Relaxed structures from a DFT study of B on Si's site at the C core of the 30° Shockley partial in SiC (F-43m)

They can include metastable forms and reference structures, such as a clean host or a free molecule. Learned potentials proposed many of the starting structures, and made any amorphous part.

The defect in the dipole's cell (BC288Si287, charge +1), relaxed in r2SCAN:
576
Lattice="16.4965 -15.1155 0.7512 15.6266 15.1155 -0.6638 0 0 12.3218" pbc="T T T"
C 9.61 7.228 -0.27
Si 20.342 5.346 -0.17
C 20.325 7.229 -0.177
Si 11.408 7.854 -0.188
Si 22.095 7.857 -0.234
C 11.427 9.747 -0.168
C 16.854 2.197 -0.054
Si 13.279 2.825 -0.088
Si 18.619 2.83 -0.081
C 13.226 4.71 -0.14
C 18.574 4.715 -0.126
Si 15.008 5.338 -0.121
C 14.992 7.225 -0.133
Si 16.772 7.852 -0.13
C 16.781 9.739 -0.107
Si 13.223 10.371 -0.108
Si 18.556 10.365 -0.13
C 18.599 12.248 -0.089
Si 11.677 0.298 0.042
Si 16.937 0.311 0.031
C 13.273 12.261 -0.038
Si 15.071 12.898 -0.021
C 9.979 -0.369 0.115
C 8.194 -2.931 0.195
Si 9.96 -2.257 0.186
Si 20.633 -2.189 0.179
C 22.521 -5.335 0.319
Si 8.248 -4.798 0.331
C 24.323 -2.762 0.334
C 6.469 -5.388 0.444
Si 24.317 -4.682 0.388
Si 4.743 -2.239 0.52
Si 26.151 -2.174 0.652
C 4.704 -0.344 0.682
C 31.682 -0.322 0.845
Si 3.021 0.318 0.754
Si 29.926 0.317 0.896
C 3.235 2.208 0.918
C 26.304 -0.286 0.954
Si 5.052 2.824 0.989
Si 26.523 2.894 1.134
C 5.099 4.71 1.063
C 7.363 -0.401 1.212
C 26.545 4.767 1.166
Si 6.905 5.321 1.197
Si 8.711 7.873 1.244
C 8.801 2.147 1.339
C 24.752 2.348 1.254
C 10.53 4.704 1.333
Si 22.996 5.388 1.282
C 22.984 7.26 1.289
Si 10.581 2.817 1.396
Si 21.273 2.845 1.399
C 15.906 4.712 1.427
C 21.237 4.731 1.362
Si 12.32 5.337 1.384
Si 17.681 5.34 1.415
C 12.308 7.226 1.366
C 17.662 7.226 1.405
Si 14.097 7.852 1.405
Si 19.437 7.852 1.375
C 14.111 9.742 1.431
C 19.437 9.739 1.393
Si 15.897 10.369 1.444
C 23.088 -0.31 1.49
C 14.183 2.195 1.476
C 19.516 2.205 1.464
Si 15.955 2.826 1.475
C 15.945 12.259 1.503
Si 17.73 12.894 1.489
C 12.524 -0.324 1.621
C 17.844 -0.318 1.584
Si 9.062 0.281 1.594
Si 14.283 0.31 1.584
Si 19.601 0.319 1.551
Si 24.728 0.528 1.59
C 14.402 -12.902 1.691
Si 16.183 -12.271 1.672
C 16.231 -10.381 1.731
Si 18.015 -9.753 1.744
Si 16.219 -4.719 1.738
C 16.17 -2.834 1.688
Si 12.597 -2.209 1.695
Si 17.941 -2.203 1.684
Si 12.69 -9.737 1.777
C 12.69 -7.855 1.793
C 18.032 -7.864 1.766
Si 14.465 -7.231 1.763
Si 19.819 -7.238 1.802
C 14.445 -5.346 1.75
C 19.811 -5.348 1.782
Si 10.886 -4.729 1.804
Si 21.599 -4.712 1.83
C 10.825 -2.847 1.755
C 21.557 -2.824 1.764
Si 7.345 -2.317 1.776
Si 23.335 -2.159 1.785
C 23.417 -7.888 1.922
Si 9.132 -7.238 1.881
C 9.115 -5.351 1.884
C 25.222 -5.332 1.965
Si 5.582 -4.763 1.999
C 5.596 -2.871 2.028
Si 27.029 -4.727 2.112
Si 5.735 0.283 2.147
C 27.069 -2.834 2.187
Si 28.886 -2.216 2.261
C 2.179 -0.327 2.286
Si 0.433 0.315 2.331
C 29.031 -0.322 2.415
Si 27.296 0.324 2.503
C 5.99 2.149 2.514
C 27.379 2.226 2.644
Si 25.659 5.391 2.725
Si 7.824 2.747 2.797
Si 23.891 2.948 2.822
C 7.814 4.662 2.772
C 23.877 4.802 2.811
Si 9.61 5.322 2.846
C 9.61 7.227 2.811
Si 22.095 7.869 2.845
C 22.164 2.225 2.939
C 13.223 4.708 2.941
Si 20.344 5.349 2.91
C 14.991 7.224 2.948
C 20.326 7.233 2.903
Si 11.407 7.855 2.893
C 11.424 9.75 2.913
Si 22.224 0.332 3.04
C 11.489 2.185 2.975
C 16.857 2.198 3.026
Si 13.274 2.822 2.996
Si 18.621 2.831 2.999
C 18.576 4.716 2.954
Si 15.006 5.337 2.96
Si 16.772 7.851 2.951
C 16.782 9.741 2.973
Si 13.22 10.371 2.974
Si 18.56 10.366 2.954
C 13.265 12.263 3.045
C 18.604 12.259 3.003
C 15.19 -0.32 3.129
C 20.486 -0.31 3.119
Si 11.599 0.307 3.142
Si 16.946 0.311 3.11
Si 15.062 12.897 3.062
C 17.058 -12.904 3.202
Si 18.851 -12.272 3.217
C 13.498 -2.838 3.238
C 18.852 -2.833 3.25
Si 15.266 -2.206 3.214
C 9.8 -0.341 3.229
Si 13.528 -12.265 3.251
C 13.567 -10.375 3.301
C 18.905 -10.383 3.285
Si 20.699 -9.761 3.344
Si 15.345 -9.748 3.28
C 15.354 -7.86 3.3
Si 11.801 -7.232 3.343
Si 17.135 -7.234 3.302
C 11.78 -5.352 3.331
C 17.119 -5.346 3.287
Si 13.549 -4.722 3.289
Si 18.901 -4.719 3.305
Si 9.947 -2.217 3.303
Si 20.629 -2.195 3.265
C 10.028 -7.854 3.398
C 20.722 -7.867 3.357
Si 22.518 -7.238 3.434
C 22.523 -5.331 3.399
Si 8.214 -4.727 3.433
C 8.17 -2.788 3.406
C 24.333 -2.751 3.41
C 6.456 -5.365 3.525
Si 24.32 -4.678 3.468
Si 4.762 -2.241 3.626
Si 26.182 -2.186 3.73
C 4.933 -0.349 3.732
Si 3.129 0.307 3.817
C 31.653 -0.323 3.933
C 26.421 -0.318 4.046
Si 29.904 0.318 3.988
Si 24.774 0.527 3.955
C 3.258 2.199 3.991
Si 5.068 2.813 4.059
C 5.105 4.708 4.135
Si 26.537 2.904 4.218
C 26.549 4.775 4.244
C 24.782 2.343 4.339
Si 6.907 5.32 4.272
Si 8.711 7.874 4.323
C 8.753 2.126 4.427
C 10.52 4.692 4.416
C 21.234 4.73 4.442
Si 22.993 5.391 4.368
C 12.305 7.222 4.446
C 22.982 7.26 4.368
C 19.512 2.205 4.545
Si 10.557 2.798 4.48
Si 21.268 2.846 4.482
C 15.906 4.71 4.507
Si 12.314 5.33 4.465
Si 17.68 5.338 4.495
C 17.659 7.222 4.486
Si 14.095 7.85 4.485
Si 19.432 7.847 4.457
C 14.11 9.74 4.51
C 19.43 9.728 4.478
Si 15.895 10.368 4.524
C 23.198 -0.274 4.595
Si 14.287 0.309 4.648
Si 19.589 0.319 4.641
C 14.185 2.195 4.554
Si 15.956 2.825 4.554
C 15.939 12.258 4.582
Si 17.722 12.894 4.568
C 12.533 -0.327 4.673
C 17.835 -0.319 4.669
C 14.394 -12.902 4.773
Si 16.177 -12.269 4.754
C 16.228 -10.38 4.812
Si 18.014 -9.75 4.825
C 18.032 -7.861 4.846
Si 14.464 -7.229 4.845
C 14.442 -5.345 4.832
Si 16.217 -4.719 4.819
C 10.847 -2.854 4.83
C 16.164 -2.834 4.77
C 21.574 -2.81 4.844
Si 12.605 -2.212 4.772
Si 17.937 -2.204 4.766
Si 8.929 0.265 4.836
Si 12.693 -9.732 4.857
C 12.689 -7.851 4.874
Si 9.132 -7.244 4.947
Si 19.821 -7.234 4.883
C 9.12 -5.371 4.939
C 19.815 -5.342 4.862
Si 10.887 -4.735 4.875
Si 21.605 -4.705 4.911
Si 23.365 -2.141 4.873
C 23.418 -7.888 5.001
C 25.221 -5.331 5.046
Si 5.572 -4.769 5.095
C 5.577 -2.9 5.143
Si 7.33 -2.29 5.098
Si 27.027 -4.727 5.198
C 27.065 -2.835 5.281
C 2.198 -0.324 5.329
Si 28.881 -2.21 5.351
Si 0.445 0.316 5.386
Si 5.717 0.294 5.381
C 29.006 -0.315 5.519
Si 27.25 0.336 5.603
C 5.956 2.178 5.61
C 7.337 -0.489 5.69
C 27.378 2.231 5.729
Si 25.655 5.388 5.805
Si 7.797 2.762 5.879
Si 23.896 2.905 5.891
C 7.809 4.671 5.854
C 23.88 4.779 5.885
Si 9.607 5.323 5.927
C 9.61 7.228 5.891
Si 22.091 7.856 5.926
C 22.16 2.225 6.014
C 13.224 4.709 6.021
C 18.573 4.713 6.036
Si 15.006 5.336 6.04
Si 20.341 5.344 5.991
C 14.989 7.223 6.028
C 20.322 7.224 5.984
Si 16.769 7.849 6.031
Si 11.408 7.854 5.974
C 11.427 9.747 5.994
Si 18.549 10.36 6.034
Si 22.258 0.342 6.103
C 11.5 2.184 6.051
C 16.853 2.195 6.108
Si 13.275 2.825 6.073
Si 18.618 2.829 6.081
C 16.775 9.736 6.055
Si 13.223 10.37 6.054
C 18.573 12.246 6.087
C 13.274 12.261 6.125
Si 15.073 12.897 6.145
C 15.172 -0.321 6.214
C 20.502 -0.305 6.182
Si 11.667 0.3 6.207
Si 16.936 0.31 6.193
C 17.062 -12.904 6.276
Si 13.527 -12.266 6.335
Si 18.856 -12.273 6.291
C 13.491 -2.836 6.327
C 18.856 -2.831 6.327
Si 15.26 -2.206 6.298
Si 20.632 -2.189 6.34
C 9.973 -0.364 6.285
C 13.567 -10.375 6.382
C 18.906 -10.384 6.361
Si 20.702 -9.766 6.419
Si 15.345 -9.748 6.361
C 15.354 -7.86 6.38
C 20.723 -7.87 6.436
Si 11.797 -7.23 6.425
Si 17.135 -7.234 6.382
C 11.772 -5.348 6.416
C 17.121 -5.346 6.367
Si 13.545 -4.72 6.371
Si 18.903 -4.718 6.384
Si 9.983 -2.253 6.392
C 10.021 -7.849 6.481
Si 22.517 -7.241 6.513
C 22.521 -5.334 6.48
Si 8.249 -4.815 6.517
Si 24.317 -4.682 6.549
C 8.267 -2.993 6.524
C 24.324 -2.761 6.495
C 6.463 -5.393 6.605
Si 4.705 -2.235 6.705
Si 26.152 -2.174 6.813
C 4.734 -0.338 6.829
Si 3.046 0.32 6.909
C 31.684 -0.322 7.008
C 26.305 -0.286 7.115
Si 29.928 0.317 7.058
C 3.236 2.21 7.077
Si 5.053 2.822 7.138
C 5.099 4.712 7.224
Si 26.523 2.894 7.294
C 26.544 4.767 7.324
C 7.367 -0.51 7.432
C 24.752 2.347 7.415
Si 6.905 5.319 7.355
Si 22.995 5.383 7.442
C 22.984 7.252 7.448
Si 8.711 7.873 7.404
C 8.784 2.141 7.486
C 10.526 4.699 7.494
C 21.235 4.727 7.523
Si 12.316 5.334 7.544
C 12.307 7.224 7.527
Si 19.433 7.846 7.535
C 14.179 2.192 7.637
C 19.516 2.204 7.626
Si 10.566 2.809 7.55
Si 15.952 2.824 7.636
Si 21.272 2.843 7.56
C 15.904 4.709 7.588
Si 17.678 5.337 7.576
C 17.659 7.222 7.566
Si 14.096 7.851 7.566
C 14.111 9.742 7.593
C 19.433 9.728 7.555
Si 15.897 10.369 7.607
C 17.844 -0.319 7.745
C 23.088 -0.311 7.651
Si 8.995 0.266 7.738
Si 14.278 0.307 7.747
Si 19.6 0.318 7.712
C 15.946 12.26 7.673
Si 17.735 12.893 7.662
Si 16.183 -12.271 7.833
C 16.17 -2.835 7.848
Si 17.941 -2.204 7.845
C 12.519 -0.329 7.785
Si 24.728 0.528 7.751
C 14.402 -12.902 7.852
C 16.23 -10.382 7.892
Si 18.016 -9.754 7.905
Si 12.69 -9.737 7.936
C 18.031 -7.864 7.926
Si 14.464 -7.231 7.923
C 14.444 -5.347 7.91
C 19.811 -5.348 7.943
Si 16.219 -4.72 7.898
C 21.557 -2.824 7.925
Si 12.598 -2.213 7.871
Si 23.335 -2.16 7.946
C 12.689 -7.856 7.952
Si 9.135 -7.254 8.049
Si 19.819 -7.239 7.963
Si 10.886 -4.737 7.972
Si 21.599 -4.713 7.991
C 10.835 -2.855 7.95
Si 7.352 -2.318 8.03
C 23.417 -7.888 8.084
C 9.124 -5.383 8.057
C 25.223 -5.332 8.127
Si 5.576 -4.772 8.159
C 5.589 -2.899 8.187
Si 27.029 -4.727 8.273
C 27.069 -2.834 8.349
Si 5.801 0.272 8.279
Si 28.886 -2.216 8.423
C 2.192 -0.327 8.442
Si 0.44 0.315 8.49
C 29.031 -0.322 8.576
Si 27.296 0.324 8.664
C 5.989 2.15 8.67
C 27.378 2.226 8.804
Si 7.814 2.742 8.944
C 7.815 4.659 8.935
Si 25.661 5.383 8.888
Si 23.891 2.946 8.984
C 23.876 4.799 8.972
Si 9.61 5.319 9.006
C 9.61 7.225 8.972
Si 22.094 7.855 9.004
C 11.479 2.176 9.134
C 22.164 2.224 9.1
C 13.22 4.704 9.102
C 18.574 4.714 9.115
Si 15.005 5.335 9.121
Si 20.343 5.345 9.071
C 14.991 7.224 9.109
C 20.324 7.228 9.064
Si 11.407 7.854 9.054
Si 16.773 7.852 9.111
C 11.424 9.75 9.075
C 16.787 9.743 9.136
Si 13.22 10.371 9.135
Si 18.567 10.371 9.112
Si 22.224 0.33 9.201
C 16.856 2.196 9.186
Si 13.267 2.816 9.155
Si 18.62 2.83 9.16
C 13.265 12.263 9.207
C 18.635 12.262 9.175
Si 15.062 12.897 9.225
C 15.19 -0.322 9.29
C 20.486 -0.311 9.28
Si 11.582 0.295 9.299
Si 16.945 0.31 9.271
C 17.06 -12.905 9.363
Si 13.528 -12.265 9.412
Si 18.853 -12.274 9.375
C 18.905 -10.385 9.447
Si 15.345 -9.749 9.441
C 17.119 -5.347 9.448
C 13.508 -2.842 9.404
C 18.853 -2.833 9.41
Si 15.271 -2.207 9.376
Si 20.629 -2.195 9.426
C 9.77 -0.36 9.387
C 13.566 -10.375 9.462
Si 20.7 -9.764 9.502
C 15.354 -7.861 9.461
C 20.723 -7.868 9.52
Si 11.803 -7.238 9.505
Si 17.135 -7.234 9.462
C 11.785 -5.36 9.495
Si 13.553 -4.725 9.451
Si 18.901 -4.72 9.465
Si 9.912 -2.245 9.498
C 10.032 -7.868 9.563
Si 22.518 -7.24 9.595
C 22.523 -5.332 9.56
Si 8.221 -4.765 9.603
Si 24.32 -4.678 9.628
C 24.332 -2.751 9.571
C 6.459 -5.387 9.682
C 8.127 -2.837 9.697
Si 4.818 -2.252 9.784
Si 26.181 -2.186 9.891
C 4.952 -0.353 9.886
Si 3.136 0.302 9.969
C 31.655 -0.323 10.091
Si 29.905 0.318 10.148
Si 24.774 0.526 10.116
C 26.42 -0.318 10.207
C 3.263 2.195 10.152
Si 5.07 2.808 10.201
C 5.107 4.702 10.3
Si 26.537 2.901 10.381
C 26.55 4.771 10.408
Si 6.909 5.317 10.433
C 24.781 2.342 10.501
Si 22.993 5.387 10.53
C 22.983 7.256 10.53
Si 8.71 7.872 10.484
C 8.748 2.115 10.594
Si 10.561 2.792 10.641
Si 21.268 2.845 10.643
C 10.517 4.687 10.577
C 21.234 4.729 10.603
Si 12.314 5.328 10.626
C 12.305 7.22 10.607
C 17.665 7.229 10.646
Si 14.096 7.849 10.646
Si 19.442 7.852 10.616
C 19.447 9.746 10.638
C 14.184 2.194 10.714
C 19.512 2.205 10.706
Si 15.956 2.825 10.714
C 15.907 4.712 10.668
Si 17.682 5.341 10.656
C 14.111 9.74 10.671
Si 15.898 10.369 10.684
C 15.945 12.26 10.742
Si 17.732 12.895 10.724
C 12.531 -0.331 10.829
C 17.836 -0.319 10.829
C 23.197 -0.274 10.756
Si 14.286 0.308 10.806
Si 19.589 0.319 10.801
C 14.394 -12.902 10.934
Si 16.178 -12.27 10.914
C 16.169 -2.834 10.932
Si 12.611 -2.216 10.931
Si 17.939 -2.204 10.928
C 16.228 -10.38 10.972
Si 18.014 -9.75 10.986
Si 12.693 -9.735 11.019
C 12.691 -7.854 11.037
C 18.031 -7.861 11.007
Si 14.465 -7.231 11.006
Si 19.82 -7.235 11.044
C 14.445 -5.347 10.994
C 19.815 -5.343 11.023
Si 10.893 -4.745 11.037
Si 16.219 -4.72 10.981
C 10.859 -2.865 10.99
C 21.574 -2.81 11.005
Si 23.364 -2.141 11.034
Si 8.951 0.248 11.002
Si 9.139 -7.258 11.113
C 9.13 -5.392 11.105
Si 21.605 -4.705 11.072
C 23.418 -7.89 11.162
C 25.221 -5.332 11.207
Si 5.6 -4.77 11.248
B 7.354 -2.717 11.157
C 5.745 -2.853 11.283
Si 27.026 -4.728 11.359
C 27.063 -2.835 11.442
Si 28.879 -2.21 11.511
C 2.198 -0.323 11.485
Si 0.443 0.316 11.544
Si 5.627 0.289 11.543
C 29.006 -0.316 11.679
Si 27.25 0.336 11.764
C 5.962 2.175 11.775
C 27.378 2.23 11.891
Si 7.809 2.767 12.049
C 7.81 4.67 12.017
C 23.881 4.779 12.048
Si 25.656 5.386 11.97
C 7.29 -0.226 12.097
Si 23.896 2.905 12.053
Si 9.61 5.324 12.089
C 11.503 2.182 12.214
C 22.161 2.226 12.176
C 20.503 -0.305 12.343
Si 22.258 0.342 12.264
C 17.063 -12.905 12.437
C 15.173 -0.32 12.373
Si 13.527 -12.266 12.496
Si 18.857 -12.274 12.451
C 13.567 -10.376 12.544
C 18.907 -10.385 12.521
Si 15.345 -9.749 12.523
C 15.355 -7.861 12.542
Si 17.136 -7.234 12.544
C 17.121 -5.346 12.529
Si 13.548 -4.721 12.532
Si 18.903 -4.718 12.546
C 13.497 -2.836 12.485
C 18.856 -2.831 12.489
Si 15.264 -2.205 12.458
Si 20.701 -9.767 12.581
C 10.024 -7.852 12.646
C 20.723 -7.871 12.597
Si 11.799 -7.233 12.587
C 11.777 -5.351 12.578
Si 22.517 -7.242 12.674
